Calculated properties

Bi2Co2O5 in Ima2
functional: r²SCAN+U+rVV10
volume: 14 Å³/atom

TiCrGe in P-62m
functional: DFT (PBEsol)
modulus of elasticity in shear: 80 GPa
Young's modulus (Y): 208 GPa

Sr3Ti2VN6 (strontium titanium vanadium nitride) in Pmmn
functional: DFT (PBEsol)
volume: 14 Å³/atom

Ba2SrGe2 (barium strontium germanide) in Pnma
functional: DFT (r2SCAN)
ΔE_f: -0.6 eV per atom

LaCoInO5 (lanthanum cobalt indium oxide) in C2/c
functional: r²SCAN+U
volume: 15 Å³/atom

(11-20)-oriented intermetallic MnNi3Al4 surface in R-3m
functional: DFT (r2SCAN)
WF: 4.5 eV

intermetallic Ta4Mn5CoAl2 in Amm2
functional: DFT (r2SCAN)
ΔE_f: -0.2 eV per atom

Fe2Al2Si3 (iron aluminum silicide) in P-1
functional: DFT (r2SCAN)
ΔE_f: -0.2 eV per atom

B14Se5 in P21/m
functional: r²SCAN+rVV10
ΔE_f: -0.2 eV per atom

Tm3Y13O24 (thulium yttrium oxide) in P1
functional: hybrid DFT (HSE06)
remark: 4f levels left out
theoretical bandgap energy: 5.6 eV

LiNbMoB6 in P-6m2
functional: DFT (r2SCAN)
net magnetic moment μ: 0.0 μB/atom

ZnAl2S4 (zinc aluminum sulfide) in P1, (01-1) slab
functional: DFT (r2SCAN)
surface energy: 0.1 J/m²

Ba2CuO2(BO3) in P21
functional: DFT (r2SCAN)
theoretical bandgap energy: 0.8 eV

BaZrSnO5 in R-3m
functional: DFT (r2SCAN)
ΔE_f: -2.9 eV per atom

InGaAs2 in I-42d
functional: hybrid DFT (HSE06)
theoretical bandgap energy: 0.9 eV
measured: Ga0.5In0.5As (alloy): band gap = 0.8 eV (polycrystal, 100 K, direct, n = 5e16 to 2.5e18 cm-3, photoconductivity)

Cu15Fe3Sc16Ti2O37N2 in P-62m
functional: r²SCAN+U
remark: the magnetic order is undecided
max. atomic moment: 3.64 μB
volume magnetization μ_0M: 0.06 T
E(lowest non-FM order) − E(FM): -493 meV per magnetic atom